Computed values

Formula  System  Theory  Remark  Result
amorphous InGaZnO4  O atom (bonded to 2 Ga and 1 Zn; 3.36 Å from the defect) at interstitial H (charge -1; as a hydroxyl; nearest metals Zn at 2.4 Å, Ga at 2.5 Å, Ga at 2.5 Å, In at 2.7 Å and Zn at 3.2 Å)  r2SCAN  such values missed their lab check; a learned potential made the glass; metals trap two of the electrons, and in HSE06 such forms are almost never as stable as charge +1; includes a lasting rearrangement of the glass  nuclear quadrupole coupling constant C_Q of ¹⁷O 5.70 MHz; electric-field-gradient (EFG) asymmetry η 0.37
Σ7 (111) twist grain boundary in diamond-cubic C  -  HSE06  not checked against measurements; the cut leaves faces that lie above the crystal's plain ones  work of separation (W_sep) 8.55 J m⁻²
SiCl2(ads) → SiCl(ads) + Cl(ads) on Si-terminated tetragonal MoSi2(112)  -  rev-vdW-DF2  not checked against measurements; the surface itself rearranges  energy change of the surface reaction, each species adsorbed on its own -0.26 eV
the gas-phase addition RuOF4 + H2O → Ru(OH)2F4  -  ωB97X-D3(BJ)  spin-contaminated  ΔSr(T = 298 K, P = 1 bar) -106.2 J/(mol K); zero-point vibrational energy contribution to the heat of reaction -1.4 kJ/mol
clean Ru(0001)  reaction Hf(OtBu)4 → Hf(OtBu)3* + OtBu* (Hf(OtBu)4 = tetrakis(tert-butoxo)hafnium) at a full inhibitor layer of ethanol (bound by EtOH → C2H5O* + ½ H2; 5.7 per nm²), less one molecule per cell,, surface cell area 1.57 nm², p = 10 Pa  transition-state theory on r2SCAN+rVV10  not checked against measurements; from a constrained structure, not a true saddle; the inhibitors move aside, over an unknown barrier; with estimated vibrations  log10(A / s⁻¹) for the reaction from the adsorbed state at 250 °C 11.8; base-10 logarithm of the unimolecular rate constant from the adsorbed state in s⁻¹ at 250 °C -18.2
wurtzite GaN  Mn at the Ga position paired with a Ga vacancy, overall spin moment 2 μB when the defect charge is -1, 3 μB when it is -2  HSE06  the spin is unsure; may be a broken-symmetry spin state  (-/2-) level relative to the valence band maximum 1.82 eV; (-/2-) level's depth below the conduction band minimum 1.39 eV
SiO2 on Si(111) (model 2)  Si atom (bonded to 4 O at 1.61 to 1.64 Å; 5.5 Å into the amorphous SiO2 from the interface) in a stack  HSE06  one small model of the interface  silicon partial atomic charge (IAO scheme, ground state) 1.84 e
hydroxylated monoclinic ZrO2(-111), with 4.5 bridging OH per nm²  reaction [C6H6N]* + Ru(tmm)(CO)3 → [C6H6N]Ru(tmm)(CO)2* + CO (Ru(tmm)(CO)3 = tricarbonyl(trimethylenemethane)ruthenium) at a full inhibitor layer of aniline (bound by aniline + OH* → C6H6N* + H2O; 2.3 per nm²), less one molecule per cell,, 1.33 nm² cell  HSE06-D3(BJ)//r2SCAN+rVV10  not checked against measurements; the separated products may be too high  ΔE, separated reactants → separated products 0.73 eV